First-principles data

r2SCAN+rVV10 gives the band of the antisymmetric C-H stretch of CH3 bonded to C (2 modes per cell) at the reacting site after the step O-H* + SiMe3(OEt) → O-SiMe2(OEt)* + CH4 on (101)-oriented alpha-cristobalite SiO2 with 4.9 Q3 Si-OH surface sites per nm² (cell covering 1.6 square nanometres) (remark: the product may have lower forms) a mean length of the stretching bonds of 1.092 Å and a Cartesian force constant between the bond's two atoms (along the bond) of 30.1 eV/Å².